Simulation summary

Pt2Cu3 (space group I4/mmm)
functional: PBE
DOS within ~0.2 eV of EF: 0.626 states/eV per atom

PtTe2 (space group P-3m1), +2% uniaxial strain along [0001]
functional: rev-vdW-DF2
DOS within ~0.2 eV of EF: 0.437 states/eV per atom
mean carrier speed at the Fermi energy: 5.508 10⁵ m/s
strain energy per atom: 1.156 meV per atom
stress along the uniaxial loading direction (positive for tension): 0.708 GPa

intermetallic GdAgPb (space group P6_3/mmc)
functional: PBEsol
remark: doubtful
DOS within ~0.2 eV of EF: 0.736 states/eV per atom
spin polarisation in the vicinity of the Fermi level: -41.04 %

Eu2SeTe (space group R-3m), -1.6% biaxial strain in the (0001) plane
functional: PBE
remark: doubtful
DOS within ~0.2 eV of EF: 0.650 states/eV per atom
spin polarisation in the vicinity of the Fermi level: 85.16 %